First-principles data

* cubic BAs (F-43m), interstitial H: DD-RSH-CAM shortest H–B bond length, q = +1 1.25 Å, shortest H–B bond length, q = 0 1.20 Å, shortest H–B bond length, q = -1 1.21 Å
* zinc-blende boron phosphide, H_{P} center: DD-RSH-CAM shortest H–B bond length, q = -1 1.19 Å, H displacement from the ideal lattice site, charge state -1 0.84 Å
* h-BN (P63/mmc), H on N's site: hybrid DFT (HSE06) shortest H–B bond length, q = +2 1.43 Å, H displacement from the ideal lattice site, charge state +2 0.25 Å, shortest H–B bond length, q = 0 1.18 Å, H displacement from the ideal lattice site, charge state 0 1.44 Å, shortest H–B bond length, q = -1 1.17 Å, H displacement from the ideal lattice site, charge state -1 1.50 Å